compound; symmetry; theory; hole mass (harmonic mean over directions) [m_e]; shear modulus (Hill average) [GPa]; Young's modulus (Hill average) [GPa]; elastic constant C11 [GPa]; elastic constant C12 [GPa]
MgCaSe₂; R3m; GAM; 1.299; 8.10; 22.53; 50.09; 24.61